* perovskite SrZrO3 with 1 Al_Zr and 1 Ta_Zr substitutions in 8 formula units, stress-free P-1 structure, most stable ordering found, pseudocubic frame with a ≤ b ≤ c: PBEsol on r2SCAN+rVV10 geometries (remark: not checked against measurements) average Born effective charge of O along the a axis -2.76 e, mean O BEC along b -2.76 e, mean O Born charge Z* parallel to the c axis -2.75 e
* Ruddlesden-Popper-type Ba4Ti3O10, (001) film, +2% biaxial strain, Fmm2, axes of the ideal Ruddlesden-Popper cell with a ≤ b: PBEsol on r2SCAN+rVV10 geometries (remark: not checked against measurements) average Born effective charge of O along the a axis -2.75 e, mean O BEC along b -2.75 e, mean O Born charge Z* parallel to the c axis -2.90 e